DFT results

## copper(I) tetrathiophosphate (Cu3PS4) (P21)
PET-OMAD-S (machine-learned potential) results
K0: 79 GPa

## YInGa2O6 (R3), (10-10) biaxial strain, ε = +1%
GGA-PBE results
energy relative to the unstrained structure: 1.576 meV atom⁻¹
average in-plane stress (σxx + σyy)/2 (tensile > 0): 2.301 GPa